Simulation summary

crystal & symmetry & system & method & r_min(Ir–S), charge state q = -2 [angstrom] & displacement of Ir from the lattice site in charge state -2 [angstrom] & r_min(Ir–S), charge state q = -3 [angstrom] & displacement of Ir from the lattice site in charge state -3 [angstrom] \\
\hline
Ge4SeS3 & P-1 & Ir on Ge's site, an ordered alloy, on the 2i site with 2 S + 1 Se neighbours at a mean 2.48 Å & r²SCAN+rVV10 & 2.32 & 0.91 & 2.33 & 0.93 \\